Calculated properties

At the r2SCAN+rVV10 level, Ca3C18F2 in P-62m shows a magnetic moment of 0.0 Bohr magnetons per atom.

According to r2SCAN meta-GGA, FeCoPd in P4mm has a K0 of 186 GPa.

At the r2SCANh level, TlCuZn6Be6S14 in R3 shows a computed band gap with SOC of 1.79 eV, a ρ_calc of 3.92 g/cm3 and a decomposition energy (negative if stable) of 64 meV per atom.

At the r2SCAN+U level, MnSc2O4 in Fd-3m shows a modulus of rigidity of 68 GPa and an E of 179 GPa.

According to HSE06 hybrid DFT, Mn5Ge4O18 in P-421m has a computed direct gap Eg^dir of 1.89 eV.

According to r2SCAN meta-GGA, LaRu in Cmcm has a magnetic moment of 0.0 Bohr magnetons per atom.

At the r2SCAN meta-GGA level, AuTaN2 in P42/mcm shows a formation energy of -0.3 eV atom⁻¹.

According to r2SCAN+rVV10, the (111) surface of Mg4Se3S in P-43m has a surface energy σ of 0.8 J m⁻².

According to r2SCAN+rVV10, SiS2 in P21/c has a formation energy of -0.8 eV atom⁻¹. Experimentally, SiS2 (Ibam) has a formation enthalpy of -250.6 kJ/mol (298 K).

At the DD-r2SCANH with spin-orbit coupling level, In4Se3 in Pnnm shows a computed band gap of 0.7 eV. Experiment gives it a band gap of 0.65 eV.

At the r2SCAN meta-GGA level, GaTi4Ge3Te4 in P-42m shows a magnetic moment of 0.0 Bohr magnetons per atom.

At the r2SCAN, against HSE06's band edges level, H_i in InGa3O6 in P-1 shows a H⁺ interstitial formation energy at the top of the valence band (chemical potential from H2 gas) of -2.24 eV.

At the r2SCAN meta-GGA level, Ca2MnVO6 in P21/c shows a magnetic moment of 0.2 Bohr magnetons per atom.

According to r2SCAN+rVV10, a (02-21)-oriented WTeO6 surface in R-3 (remark: about 1.3 eV less on a face of like energy) has an ionisation potential from a semi-local functional of 8.52 eV and an electron affinity at the semilocal level of 6.00 eV.

At the r2SCANh level, AgIrS2 in P21/m shows a magnetic moment of 0.0 Bohr magnetons per atom.

According to HSE06 hybrid DFT, CaCdSi2N4 in I-4 has an average volume per atom of 12 A^3/atom.

According to r2SCAN meta-GGA, a (210)-oriented LiMg2Ni surface in Fm-3m (nonmagnetic calculation) has a surface energy σ of 1.1 J m⁻².

According to r2SCAN+rVV10, Sr4Bi6O19 in I23 has a K0 of 48 GPa.

According to r2SCAN+rVV10, Cu(NO3)2 in P21/c has a formation energy of -0.4 eV atom⁻¹. Experiment gives Cu(NO3)2 (phase not stated) a formation enthalpy of -302.9 kJ/mol (298 K).

According to RPBE, a (101)-oriented CrTc9As19Te surface in Pm has a DFT-RPBE adsorption energy E_ads of H of 0.06 eV, a ΔE_OH* (RPBE) of -0.28 eV and a RPBE-calculated ΔE_ads(H) − ΔE_ads(OH) of 0.34 eV.

According to r2SCAN+rVV10, CsTi6SnBi3 in C2/m (nonmagnetic calculation) has a formation energy of -0.4 eV atom⁻¹.

According to RPBE against the same mixture relaxed again, Sc9V6C14 in C2/m (compare: mixture) has an E_RPBE(compound) − E_RPBE(competing-phase mixture) of 7 meV per atom.

At the r2SCAN meta-GGA level, a (11-1)-oriented Hf8ON2 surface in C2/m shows an E_vac − EF of 3.5 eV.

At the r2SCAN meta-GGA level, a (010)-oriented OsSi2P4 surface in P21 (remark: may be polar) shows a surface energy σ of 1.4 J m⁻².

At the r2SCAN meta-GGA level, the (103) surface of CuAgAu2 in P4/mmm shows an E_vac − EF of 4.8 eV.

According to r2SCAN+U, Mg3IrW4O16 in P2/c has a largest site-resolved magnetic moment of 0.38 μB, a volume magnetization μ0M of 0.04 T and an energy of the lowest non-ferromagnetic order relative to the ferromagnetic state of 22.6 meV per magnetic atom.

According to r2SCAN meta-GGA, Y4HfN5 in C2/m has a modulus of rigidity of 142 GPa and an E of 339 GPa.

At the DFT (PBEsol) level, RbLiGaSbTeO8 in P-4 shows a formation energy of -1.6 eV atom⁻¹.

At the G0W0 with spin-orbit coupling level, Mg3W4Se8Br6 in P312 shows a computed band gap of 1.9 eV.

At the r2SCAN+rVV10 level, Co2ZnGa4Ge in P42/m shows a magnetic moment of 0.0 Bohr magnetons per atom.

According to HSE06 hybrid DFT, Sr4Cu2MgTe2Se2F4 in P-4m2 has a magnetic moment of 0.0 Bohr magnetons per atom.

According to HSE06 hybrid DFT, cubic Tm2O3 (remark: 4f levels left out) has a computed band gap of 5.6 eV. Experiment gives it a band gap of 5.4 eV.